According to r²SCAN, Cs2(N3)Cl (space group I4/mmm) has a clamped-ion permittivity ε$_{∞}$ computed with the r2SCAN functional of 2.56.

At the r2SCAN+rVV10 level, tetragonal Hg$_{2}$O$_{9}$P$_{2}$Ti$_{2}$ (space group I4/m) shows a theoretical Kane energy at the minimum direct band gap of 0.01 eV.

At the r2SCAN+rVV10 level, rhombohedral B$_{2}$MgO$_{6}$Sn (space group R-3) shows a net spin moment of 0.00 μB/atom.

At the r²SCAN level, rhombohedral LaNaS$_{2}$ (space group R-3m) shows a clamped-ion permittivity ε$_{∞}$ computed with the r2SCAN functional of 4.75.

At the r²SCAN level, hexagonal Co$_{3}$HSn$_{3}$ (space group P-6m2) shows a formation energy of 0.15 eV atom⁻¹.

According to r²SCAN, triclinic O$_{6}$ReV (space group P1) has a D$_{calc}$ of 5.32 g/cc and an E$_{coh}$ of 5.63 eV atom⁻¹.

According to r²SCAN, tetragonal BrOY (space group P4/nmm) has a conduction-band effective mass of 0.69 m0.

At the r²SCAN level, tetragonal Ga$_{2}$MoZn (space group I4/mmm) shows a D$_{calc}$ of 8.57 g/cc, an E$_{coh}$ of 3.35 eV atom⁻¹ and a N(E$_{F}$) of 0.087 per eV per atom.